Calculated properties

crystal & symmetry & functional & lowest zone-center optical phonon frequency (negative if imaginary) [1/cm] \\
\hline
rhombohedral TiMoN2 & R-3m & MACE-MPA-0 (machine-learned potential) & -118.7 \\